First-principles data

When CoAl(110) on a MgF2(100) substrate is calculated with r²SCAN+rVV10, the interface spacing is 2.27 Å. When rhombohedral KPrTe2(10-14) with a rock-salt MgO(100) overlayer is calculated with r²SCAN+rVV10, the work of separation (WoS) is 0.41 J m-2, the shortest film–substrate distance is 2.45 Å and the interface dipole Δ is -0.71 eV.